Calculated properties

Within LAK on r2SCAN geometries, an In atom (neighbours O at 2.14, 2.16, 2.19, 2.22, 2.23 and 2.36 Å; nearest metal Ga at 3.00 Å; 4.99 Å from the defect) at an O vacancy (charge +1; the missing O was bonded to 1 In and 2 Zn; nearest metals Zn at 2.1 Å, Zn at 2.2 Å, In at 2.2 Å, Zn at 3.5 Å and In at 5.0 Å) in InGaZnO4 (amorphous, low density, 5.24 g/cm³) (remark: a learned potential made the glass; this form is never the stable one in HSE06) is found to have a s-orbital spin population in the atom's PAW sphere of 0.009 electrons, a spin-up minus spin-down p occupancy of the atom's PAW sphere of 0.004 electrons and a d-projected spin population within the atomic PAW sphere of 0.001 electrons. The etch step (*O)3SiCl + HF(g) + H2O(g) → (*O)3SiF + HCl(g) + H2O(g) (HF replacing Cl, with H2O as the proton's relay) on Cl/α-cristobalite SiO2(101) at a coverage of 4.9 nm⁻² (simulation cell of 1.63 nm²) was studied in transition-state theory on r2SCAN+rVV10 (remark: this method missed its lab check on barriers; a higher saddle may lie on the way), where its log10 of the rate constant in s⁻¹ for reaction from the adsorbed state at 25 °C equals -2.7, its log10 of the rate constant in s⁻¹ for reaction from the adsorbed state at 250 °C equals 2.7 and its log10 of the rate constant in s⁻¹ for reaction from the adsorbed state at 600 °C equals 5.6.